DFT results

Compound & Symmetry & Case & Functional & Remark & Result \\
\hline
galena (lead sulfide) & Fm-3m, #225 & Mo_i & r2SCAN+rVV10 & - & Bader charge of the Mo atom (defect charge +4) 1.32 e; Bader charge of the Mo atom (defect charge +3) 1.19 e; Bader charge of the Mo atom (defect charge +2) 1.06 e; Bader charge of the Mo atom (defect charge +1) 0.95 e \\
monoclinic ZrO2(-111) after fluorination to a coverage of 18.0 F/nm² & - & recoil ejection of ZrF from the surface, kick along the outward normal to the group ZrF as a whole with ligands that it shared with its neighbours, which has 3 Zr-O, 3 Zr-F and 1 F-Zr bonds to the surface and whose Zr lies 2.30 Å below the highest atom, 1.33 nm² cell at 0 K & RPBE on r2SCAN geometries & not checked against measurements & frozen-atom removal energy (to take neutral ZrF far away with every atom frozen) 16.36 eV \\
β-gallium oxide & - & Va_Ga-Hf_Ga associate, charge -1, spin 1/2, on the Ga site with 4 O at a mean 1.84 Å and the Ga site with 4 O at a mean 1.84 Å, about Cs symmetry, nucleus: Hf with 6 O at 2.04 to 2.08 Å, part of the defect, 3.74 Å from the atom with the most spin & hybrid DFT (HSE06) & this charge is never the stable one; the isotropic part lacks core polarization & principal ¹⁷⁷Hf hyperfine value (smallest in size) -0.28 MHz; principal ¹⁷⁷Hf hyperfine value (middle in size) -0.45 MHz; principal ¹⁷⁷Hf hyperfine value (largest in size) -0.47 MHz \\
ruthenium (0001) bearing a complete H adlayer in the fcc positions & - & N atom (in C16H40N4Ta, which has no bond to the surface; bonded to C and Ta) of reacted Ta(NtBu)(NEt2)3 (turned into C16H40N4Ta (with H from the slab, with no bond to the surface)), coverage 0.63 per nm² & r2SCAN on r2SCAN+rVV10 geometries & other products may be lower & Bader charge of N (ground state) -1.26 e \\
amorphous InGaZnO_x (In/Ga/Zn molar ratio 5/1/3) & - & O atom (bonded to 3 In; 3.38 Å from the defect) at an O vacancy with one H 3.8 Å away (charge -1; as H on metal; the missing O was bonded to 1 Ga and 2 Zn; the metals nearest to the vacant site are In at 1.6 Å, In at 1.8 Å, Zn at 1.9 Å, Zn at 3.5 Å and In at 3.6 Å) & HSE06 on r2SCAN geometries & such values missed their lab check; a learned potential made the glass; it may ionize in a larger cell; metals trap two of the electrons, and in HSE06 such forms are almost never as stable as charge +1 & quadrupole coupling C_Q of ¹⁷O 4.35 MHz \\
bare TiN(100) & - & F atom (bonded to C; one of 6 alike) of intact adsorbed hexafluoroacetylacetone (enol), coverage 0.86 per nm² & PBEsol ΔSCF on r2SCAN+rVV10 geometries & not checked against measurements; at best metastable, as a reacted form is lower & core-level F 1s binding-energy shift (relative to F bonded to C in gaseous Hhfac, a mean over 6 such atoms, after adding the adsorbate-free surface's work function) -3.62 eV \\
MoN (molybdenum mononitride) & Pnma, #62 & vacancy-mediated migration of rhodium, on Mo's site, paired with a vacancy of Mo, axes b < c < a & DFT (r2SCAN) & this method missed its lab check; the perfect host can distort, which makes this less sure & activation energy of diffusion at a fixed vacancy concentration 2.15 eV \\
gas-phase reaction SiH2ClCH3 + H2 → SiH3Cl + CH4 & - & - & PW6B95-D3(BJ)//ωB97X-D3(BJ) & - & reaction enthalpy at 298 K -7.4 kJ/mol \\
NiAl (nickel monoaluminide) & Pm-3m, #221 & vacancy-mediated migration of lanthanum, on Al's site, paired with a vacancy of Al & RPBE on r2SCAN geometries & the same calculation in r2SCAN missed its lab check & activation energy of diffusion at a fixed vacancy concentration 1.01 eV \\
amorphous InGaZnO_x (In/Ga/Zn molar ratio 2/3/1) & - & O atom (neighbours Zn at 1.93 Å (which has 4 O), In at 2.10 Å (5 O), In at 2.16 Å (5 O); 2.26 Å from the defect) at an O vacancy holding one H (charge +1; as H on metal; the missing O was bonded to 2 In and 1 Ga; nearest metals Ga at 1.9 Å, In at 1.9 Å, In at 2.5 Å, Ga at 2.9 Å and Zn at 3.0 Å) & LAK on r2SCAN geometries & such values missed their lab check; a learned potential made the glass & quadrupole coupling C_Q of ¹⁷O 2.87 MHz; field-gradient asymmetry η 0.69 \\
rearranged form of fluorinated α-Al2O3(1-102), with terminal F and bridging F, after replacing 4.9 O per nm² by 2 F each & - & reaction O(surface) + 2 HF(g) → 2 F(surface) + H2O(g), 1.22 nm² cell & rev-vdW-DF2//r2SCAN+rVV10 & not checked against measurements; a rebuilt layer, which a real surface needn't reach & mean reaction energy (from zero up to this coverage) -1.50 eV; mean reaction energy (from 3.3 per nm² up to this coverage) -1.45 eV \\
a-SiO2 (4.1 OH/nm²) & - & etch step (*O)SiF3 + HCl(g) + NH3(g) → *OH + NH3(g) + SiClF3(g) (HCl breaking the last Si-O back bond, with NH3 as the proton's relay; once the site has reacted with 2 HF), at the Si that starts bonded to F at 1.56, F at 1.57, F at 1.57 and O at 1.60 Å, whose 1.60 Å bond breaks, 1.45 nm² cell & HSE06-D3(BJ)//r2SCAN+rVV10 & r2SCAN+rVV10 missed its lab check on barriers; a barrierless path may exist; a higher saddle may lie on the way; a proton is already shared or passed in the adsorbed state; one patch of a glass that a learned potential made; one site of one small amorphous model; the saddle covers only a later part of the step; the surface is metastable, as it has a lower form & activation barrier (from the adsorbed state) 1.33 eV; overall barrier (largest rise from any state to a later one, desorption included) 2.07 eV \\
amorphous HfO2 with 6.7 F per nm² & - & Br atom (bonded to H, and to Hf of the surface; donating an H bond to F) of intact adsorbed HBr, coverage 0.84 per nm² & r2SCAN ΔSCF on r2SCAN+rVV10 geometries & its lab check passed, but had no case like this; one small patch, and a learned potential made the glass; the surface is metastable, as it has a lower form; at best metastable, as a reacted form is lower; a bond of the surface opens & core-level Br 3d5/2 binding energy (from the vacuum level of the adsorbate-free surface, calibrated to one measured line) 75.76 eV \\
amorphous In-Ga oxide (In:Ga = 1:1) & - & O atom (neighbours Ga at 1.85 Å (which has 4 O), Ga at 1.89 Å (4 O), In at 2.15 Å (3 O); 3.87 Å from the defect) at an O vacancy holding one H (charge 0; as H on metal; the missing O was bonded to 3 In and 1 Ga; nearest metals Ga at 2.1 Å, In at 2.5 Å, In at 2.7 Å, In at 3.2 Å and In at 3.2 Å) & DFT (r2SCAN) & not checked against measurements; a learned potential made the glass; this form is never the stable one in HSE06 & isotropic ¹⁷O hyperfine coupling -49.7 MHz; principal ¹⁷O hyperfine value (smallest in size) -39.7 MHz; principal ¹⁷O hyperfine value (middle in size) -40.2 MHz; principal ¹⁷O hyperfine value (largest in size) -69.2 MHz \\
AlN (aluminum nitride) & - & Mg_Al-Ga_Al associate, charge 0, spin 1/2, about Cs symmetry, nucleus: N with 3 Al at 1.84 to 1.88 Å and 1 Mg at 1.99 Å, 3.31 Å from the atom with the most spin, mean of 2 alike & hybrid DFT (HSE06) & the sign means little, as η is near 1 & quadrupole coupling eQVzz/h of ¹⁴N 0.52 MHz; field-gradient asymmetry η 0.95 \\
isolated TiO2(101) slab of 6 cation layers cleaved from bulk anatase (I41/amd) & - & 2×1 cell, bare, doped with 2 Sc for Ti and 1 O vacancy per 39 Å² cell, dopants in the outermost cation layer & PBEsol on r2SCAN+rVV10 geometries & the same calculation in r2SCAN+rVV10 missed its lab check & segregation energy from the film's middle (negative if favorable) 0.018 eV per Sc \\
Ga-substituted Pbca ZrO2 (antipolar orthorhombic), Ga/(all cations) = 12.5%, compensating O vacancy site fraction = 3.12% & - & clamped to the polar phase's (111) plane at +2% biaxial strain, in its own lowest orientation, one quasi-random Zr28Ga4O62 cell & r2SCAN+rVV10 & not checked against measurements & shortest edge of the pseudocubic cell 5.061 Å; middle edge of the pseudocubic cell 5.121 Å; longest edge of the pseudocubic cell 5.262 Å \\
rutile germanium dioxide & - & Rh_Ge & hybrid DFT (HSE06) & - & distance from the Rh atom to its nearest neighbour, O (charge +1) 1.91 Å; displacement of the Rh atom from the lattice site (charge +1) 0.00 Å; distance from the Rh atom to its nearest neighbour, O (charge 0) 1.93 Å; displacement of the Rh atom from the lattice site (charge 0) 0.00 Å; distance from the Rh atom to its nearest neighbour, O (charge -1) 1.98 Å; displacement of the Rh atom from the lattice site (charge -1) 0.00 Å \\
ferroelectric o-phase (Pca21) Hf0.5Zr0.5O2 (111) layer between two grounded Ru (0001) contacts & - & 6 cation planes thick, ordered alloy, hcp Ru strained to fit the film, single domain, polarization counted from cubic fluorite, with Ga in place of all the outermost cations and 1/2 O removed for each outermost cation at its top interface, polarized away from the top interface, planes counted from the interface that the polarization points away from & r2SCAN+rVV10 & not checked against measurements & mean cation Bader charge in cation plane 1 1.56 e; mean cation Bader charge in cation plane 2 2.67 e; mean cation Bader charge in cation plane 3 2.68 e; mean cation Bader charge in cation plane 4 2.68 e; mean cation Bader charge in cation plane 5 2.68 e; mean cation Bader charge in cation plane 6 2.53 e \\
Be-Sn co-doped h-BN-like GaN (25% Be, 25% Sn of cation sites), constrained to be planar & - & stress-free, one quasi-random Ga24Be12Sn12N48 cell & r2SCAN+rVV10 & - & effective coordination number of N 3.0; mean bond length of N 1.877 Å \\
an uncharged 180° domain wall in an SnS-type monolayer of GeS & - & at -2% strain along the armchair axis with the other axis held, started on a row with an upper metal, two walls per 6 cells & r2SCAN+rVV10 & not checked against measurements; the wall may be at a saddle, and functionals differ widely & wall energy (negative if stripes are preferred) 214.21 meV/Å; peak polar displacement between the walls as a share of the uniform layer's 1.06 \\
TiAl & P4/mmm & free-standing 1.83 nm thick (110) film, indices of the four-atom cell, 13 atomic layers, both faces Al-terminated & DFT (r2SCAN) & magnetic here, unlike the bulk, perhaps spuriously & relaxed interlayer spacing (layers 1 and 2 from the top) 1.293 Å; relaxed interlayer spacing (layers 2 and 3 from the top) 1.419 Å; relaxed interlayer spacing (layers 3 and 4 from the top) 1.423 Å \\
wurtzite GaN & P63mc & Ca on Ga's site next to Mn on Ga's site, charge +1, spin 1, about Cs symmetry, nucleus: Ga with 4 N at 1.88 to 2.08 Å, 3.31 Å from the atom with the most spin, mean of 2 alike & DD-PBE0 on HSE06 geometries & - & quadrupole coupling eQVzz/h of ⁶⁹Ga 32.4 MHz; net spin on the atom (in its Voronoi cell) 0.006 electrons \\
c-indium oxide & - & Mo_In, charge +2, spin 1/2, on the In site with 6 O at a mean 2.19 Å, about C2 symmetry, nucleus: In with 6 O at 2.11 to 2.29 Å, 3.39 Å from the atom with the most spin, mean of 2 alike & hybrid DFT (HSE06) & the isotropic part lacks core polarization & principal ¹¹⁵In hyperfine value (smallest in size) 195 MHz; principal ¹¹⁵In hyperfine value (middle in size) 195 MHz; principal ¹¹⁵In hyperfine value (largest in size) 210 MHz \\